Computed values

Q: What does r2SCAN+rVV10 give for a free-standing (011) slab of polar orthorhombic (Pca21) HfO$_2$ with 8 cation layers (polar axis c, with 3 × (O replaced by 2 F) on each face per 37 Å² cell) (remark: not checked against measurements; includes the effect of the field from its faces' net charge)?
A: The energy relative to the bulk monoclinic (P21/c) phase and free HF and H2O at 0 K is -152.2 meV per cation.